Calculations on Ca3Al3TaSi2O14 (space group P321) with r²SCAN yield a mean Bader charge on calcium atoms of 1.66 e, a mean Bader charge on aluminum atoms of 2.57 e, a mean Bader charge on tantalum atoms of 3.05 e, a mean Bader charge on silicon atoms of 3.31 e and a mean Bader charge on oxygen atoms of -1.60 e.

With r²SCAN, we obtain for hexagonal AlC2TaTi2 (space group #194) a ρλ product along the least favorable axis of 22.1 ×10⁻¹⁶ Ω m².

With r²SCAN, we obtain for orthorhombic AlSnV4 (space group #65) a ρλ product along the least favorable axis of 143 ×10⁻¹⁶ Ω m².

With r²SCAN, we obtain for trigonal As2O8SrZr (space group #164) a bandgap pressure coefficient αP of 45.6 meV/GPa, a calculated derivative of the band gap with respect to ln V of -3.23 eV, a calculated direct-gap volume deformation potential aV of -2.70 eV and a K of 70.8 GPa.